r²SCAN run on t-Hf0.5Zr0.5O2 (space group P42/nmc) with 12.5% P on the cation sublattice and 3.12% compensating cation vacancies per cation site, unstressed, disorder represented by a single Zr14Hf13P4O64 quasirandom cell (remark: the same calculation in r2SCAN+rVV10 missed its lab check; the tetragonal cell is distorted, and is tetragonal only on average) finished: energy relative to the monoclinic phase = -56.7 meV per formula unit
r²SCAN run on amorphous In-Ga-Zn-O (In:Ga:Zn = 4:1:1), In atom (bonded to 5 O at 2.05 to 2.19 Å) (the higher in coupling of 2 such), quenched, defect-free, sample ID 4 (remark: such values missed their lab check, which had only other elements; a learned potential made the glass) finished: nuclear quadrupole interaction constant C_Q(¹¹⁵In) = 108 MHz, electric field gradient asymmetry parameter = 0.62
optB88-vdW//r2SCAN+rVV10 run on amorphous Ta2O5 with 4.7 OH/nm², reaction O-H* + Ru(EtCp)2 → O-Ru(EtCp)* + EtCpH (Ru(EtCp)2 = bis(ethylcyclopentadienyl)ruthenium) at a full inhibitor layer of aniline (bound by aniline + OH* → C6H6N* + H2O; 3.9 per nm²), less one molecule per cell,, supercell area of 1.27 nm² (remark: not checked against measurements; crowded by its periodic images; from a constrained structure, not a true saddle; one patch of a glass that a learned potential made; the slab has a lower form) finished: surface reaction barrier starting from the adsorbed state = 1.01 eV
scalar-relativistic r2SCAN run on an isolated pair of neutral O and I atoms, lowest electronic state found, spin-unrestricted finished: number of spin-up minus spin-down electrons with the atoms 1.1 Å apart = 1, number of spin-up minus spin-down electrons with the atoms 1.2 Å apart = 1, number of spin-up minus spin-down electrons with the atoms 1.3 Å apart = 1, number of spin-up minus spin-down electrons with the atoms 1.4 Å apart = 1, number of spin-up minus spin-down electrons with the atoms 1.5 Å apart = 1, number of spin-up minus spin-down electrons with the atoms 1.6 Å apart = 1
HSE06 + Boltzmann transport with a constant mean free path run on monoclinic MoTe2, r2SCAN-relaxed structure, b < a < c (remark: the same calculation in r2SCAN missed its lab check; without dispersion, so weakly bound layers or chains may lie too far apart; its Fermi surface is small, so slight doping could change this greatly; so anisotropic that a polycrystal's value can lie far from the mean) finished: apparent carrier density 1/(e·abs(⟨R_H⟩)) at 295 K = 0.0758 ×10²² cm⁻³, Hall-effect mobility at 295 K per nm of carrier mean free path = 4.04 cm² V⁻¹ s⁻¹
binary-encounter-Bethe (BEB) theory on Hartree-Fock orbitals with an ωB97M-V threshold run on gaseous Te(NH2)2, name: diamidotellurium (remark: not checked against measurements) finished: maximum of the total ionization cross section σ_ion(E) for electron collisions = 10.1 Å², electron energy at the ionization cross section maximum = 66 eV
HSE06 run on SiO2 on Si(001) (model 2), O atom (bonded to 2 Si at 1.62 to 1.64 Å with an angle of 137°; 2.7 Å from the defect's centre; 0.6 Å into the amorphous SiO2 from the interface) at interstitial H (charge +1; 1.9 Å into the Si from the interface) in a stack (remark: one small model of the interface) finished: ground-state IAO charge of O = -0.87 e
r2SCAN ΔSCF on r2SCAN+rVV10 geometries run on pristine RuAl (110) facet, F atom (bonded to Ta; F-Ta 1.88 Å) of intact adsorbed TaF5, at a coverage of 1.00/nm² (remark: its lab check passed, but had no case like this; a charge-transfer final state, so the main line may lie higher) finished: F 1s core-level binding energy (CLBE, Fermi-level reference, aligned to one measured peak) = 684.01 eV
r²SCAN run on Ir/TiN/Ir trilayer of fcc Ir(111) and N-terminated rock-salt TiN(111), 7 atomic planes thick, layers given from bottom to top, coincidence supercell of 16:13:16 surface cells, strain ≤ 0.5%, close-packed directions rotated by 14° then 14° from one crystal to the next, leads in twin orientation (remark: an idealized interface; a lower structure may exist) finished: electrons lost per unit area by the lower Ir (Bader analysis, negative if gained) = 3.3 e/nm², Bader charge transfer per unit area, TiN (positive when the TiN donates electrons) = -6.5 e/nm², net sheet charge density of the upper Ir (Bader partitioning) = 3.2 e/nm²
HSE06-D3(BJ)//r2SCAN+rVV10 with a CCSD(T) cluster correction run on (0001) face of beta-Si3N4 bearing 6.0 fluorine atoms and 6.0 NH groups per square nanometer, etch step (*N)2(*NH)SiF + HF(g) + H2O(g) → (*N)2SiF2···*NH2 + H2O(g) (HF adding across the Si-N back bond (to *NH), with H2O as the proton's relay), in-plane cell area of 1.50 nm² (remark: r2SCAN+rVV10 missed its lab check on barriers) finished: E_act (adsorbed reactants → TS) = 1.56 eV, energy of the transition state with respect to the infinitely separated reactants = 0.73 eV, E_a,rev (from adsorbed products) = 0.62 eV
B2GP-PLYP-D3(BJ)//ωB97X-D3(BJ) run on unimolecular decomposition of AuF3(g) to AuF2(g) and F(g) (remark: not checked against measurements; an electronic state is unsure) finished: BDE(0 K) = 1.75 eV
RPBE//rev-vdW-DF2 run on Al(CH3)2Cl(a) → Al(CH3)Cl(a) + CH3(a) on the molybdenum (111) surface finished: E_a from the adsorbed reactant = 0.57 eV, apparent activation energy relative to the gas-phase reactant = -1.53 eV